At the PET-OMat-S (machine-learned potential) level, Be2BiI (11-20) (P3m1) (6.2 Å thin film) (remark: doubtful: the cells may differ in a second way, such as a distortion that only some of them made, so their differences needn't come from the stated change) shows a γ_surf of -0.11 J/m^2.

At the DFT (PBE) level, Mg_Al in ordered Ga1.5Al0.5NAs (P3m1) (substituted fraction x = 1/4) shows a substitutional energy of 0.74 eV.

According to DFT (r2SCAN), AgCdAsS3 (Cc) has a mass per unit volume of 4.801 g/cm3, a mean nearest-neighbour distance of 2.354 Å, a cell parameter a of 6.688 Å, a length of lattice vector b of 11.37 Å, a lattice parameter c of 7.774 Å and a conventional unit cell angle β of 113.6 deg.

According to DFT (PBE), Ta_Zr in ZrPtGe (F-43m) (substituted fraction x = 1/8) (remark: doubtful: it includes the strain energy of another functional's geometry) has a substitutional energy of 2.31 eV.

According to r2SCAN+rVV10, neutral Va_Te (site 4 of 4) in GeBi4Te7 (P-3m1) (36-atom cell, chemical potentials of the pure elements) (remark: doubtful) has a formation enthalpy of 2.13 eV.

At the SevenNet-0 (machine-learned potential) level, ordered Ge0.5Si0.5O2 (Pmn21) shows a cell volume per atom of 8.9 Å³/atom.

At the HSE06@PBE level, ordered Al0.75In0.25N (Pm-3m) shows a theoretical maximum bandgap in the neighbourhood of the Fermi energy of 3.094 eV and a theoretical energy gap between occupied and unoccupied states of 3.094 eV.

According to PBE+D3(BJ), BiSb3Se2Te3S (Cm) has a mass per unit volume of 6.550 g/cm3, a mean nearest-neighbour distance of 2.868 Å, a cell parameter a of 19.75 Å, a length of lattice vector b of 4.160 Å, a lattice parameter c of 7.149 Å and a conventional unit cell angle β of 98.08 deg.

At the DFT (r2SCAN) level, TiCrSb2 (P-3m1) (remark: doubtful) shows a near-Fermi-level density of states (DOS, window half-width ≈ 0.2 eV) of 0.377 states/eV per atom, a ⟨vF⟩ of 2.797 10⁵ m/s, a spin polarization near the Fermi level of -18.66 % and a maximum local spin moment of 2.949 μ_B.

According to DFT (LDA), WSiGe (Cmmm) has a cell parameter a of 4.579 Å, a length of lattice vector b of 7.950 Å and a lattice parameter c of 4.574 Å.

According to LAK, ordered AlAs0.5P0.5 (11-20) (P3m1) (7.9 Å thin film) (remark: doubtful: it includes the strain energy of another functional's geometry) has a γ_surf of 0.87 J/m^2.

According to DFT (PBE), Si3GeSn2 (11-20) (P3m1) (H-passivated thin film, t = 8.4 Å) has a surface energy referenced to the bulk and molecular H2 of 0.202 J/m^2.

According to PET-OMat-S (machine-learned potential), the (100) surface of In2Al5 (C2/m) (4.5 Å film) has a γ_surf of 0.78 J/m^2.

At the DFT (r2SCAN) level, TiSnSe4 (Pmn21) (remark: doubtful: it includes the strain energy of another functional's geometry) shows a ΔHf of -0.78 eV per atom.

At the MACE-MPA-0 (machine-learned potential) level, Ag2PbSiS4 (Aem2) shows a ΔHf of -0.30 eV per atom.

According to DFT (LDA), a neutral C vacancy (site 1 of 2) in HfTa2C3 (Immm) (30-atom cell, from the pure elements) has a formation enthalpy of 0.88 eV.

At the hybrid DFT (HSE06) level, the (100) surface of BiCuSeO (P4/nmm) (7.7 Å film) shows an electron affinity of 3.41 eV.

According to DFT (LDA), ordered Cd0.6Hg0.4S0.8Se0.2 (Cm) has a theoretical energy gap between occupied and unoccupied states of 0.000 eV.

According to LAK, neutral Ga_Al in CuAu-ordered Ga0.5Al0.5N (supercell size: 32 atoms) has a theoretical maximum bandgap in the neighbourhood of the Fermi energy of 3.675 eV and a theoretical energy gap between occupied and unoccupied states of 3.675 eV.

According to DFT (r2SCAN), P_O (next to 3 Cd and 1 Zn) in CdZn2O3 (P63mc) (substituted fraction x = 1/18) has a cell parameter a of 3.337 Å, a lattice parameter c of 16.93 Å, a mean dopant-site bond length (CN = 4) of 2.408 Å and a volume change per atom of 2.417 %.

According to DFT (r2SCAN), In_Al (11-fold site) in Pt2Al3 (P-3m1) (substituted fraction x = 1/18) has a near-Fermi-level density of states (DOS, window half-width ≈ 0.4 eV) of 0.178 states/eV per atom.

At the DFT (PBE) level, ordered Ge2Sn0.5Si0.5N4 (R3m) shows a K0 of 211 GPa.

According to DFT (LDA), SnGe6Pb (P3m1) has a near-Fermi-level density of states (DOS, window half-width ≈ 0.4 eV) of 0.128 states/eV per atom.

According to DFT (PBE), WC-type NbN (11-20) (8.9 Å thin film) has a mean nearest-neighbour distance of 2.160 Å, a film thickness (nucleus to nucleus) of 7.217 Å and a min. internuclear distance of 2.059 Å.